{"compound": "LaPt4Ge12", "space_group": "Im-3", "system": "neutral H interstitial, 34-atom cell", "method": "r2SCAN+SOC", "density of states within about 0.4 eV of the Fermi level [states/eV per atom]": 0.420}
{"compound": "monoclinic Pd₃AgZn", "space_group": "C2/m", "method": "SCAN+rVV10", "density of states within about 0.4 eV of the Fermi level [states/eV per atom]": 0.428}
{"compound": "monoclinic NbWS₂Se₂", "space_group": "Cm", "system": "neutral Cuᵢ center, simulation box of 24 atoms", "method": "HISS", "density of states within about 0.4 eV of the Fermi level [states/eV per atom]": 0.236}
{"compound": "LaRhAgGa2", "space_group": "Cmme", "system": "Cu substituting for Ag, 1 in 6", "method": "AM05", "density of states within about 0.4 eV of the Fermi level [states/eV per atom]": 0.538}
{"compound": "monoclinic Ag₈Si", "space_group": "C2/m", "method": "HSE12s", "remark": "doubtful", "density of states within about 0.4 eV of the Fermi level [states/eV per atom]": 0.224}
{"compound": "HfTaZr", "space_group": "P3m1", "method": "DFT-LDA", "density of states within about 0.4 eV of the Fermi level [states/eV per atom]": 1.344}
{"compound": "tetragonal Nb₁₄VPt", "space_group": "P4/mmm", "system": "Ti_{Nb} center (site 1 of 5), 1 of 28 replaced", "method": "HSE06 hybrid DFT", "density of states within about 0.4 eV of the Fermi level [states/eV per atom]": 0.897}
{"compound": "hexagonal Hf₃O", "space_group": "P6₃22", "method": "BLYP", "density of states within about 0.4 eV of the Fermi level [states/eV per atom]": 0.581}
{"compound": "tetragonal Cu₈P", "space_group": "I4/mmm", "system": "neutral V_{Cu} center (next to 11 Cu and 1 P), simulation box of 27 atoms", "method": "DFT-LDA", "density of states within about 0.4 eV of the Fermi level [states/eV per atom]": 0.331}
{"compound": "Ti3Rh2NiGaAl2", "space_group": "Amm2", "system": "neutral Ni-on-Ti antisite (site 2 of 2), 27-atom cell", "method": "DFT (PBEsol)", "density of states within about 0.4 eV of the Fermi level [states/eV per atom]": 0.670}
{"compound": "tetragonal Hf₅Se₄", "space_group": "I4/m", "system": "I_{Se} center, 1 of 12 replaced", "method": "DFT (PBEsol)", "density of states within about 0.4 eV of the Fermi level [states/eV per atom]": 0.465}
{"compound": "Sc3HfC2S2", "space_group": "P3m1", "system": "Te substituting for S (next to 3 Hf and 3 Sc), 1 in 8", "method": "OFR2", "density of states within about 0.4 eV of the Fermi level [states/eV per atom]": 0.280}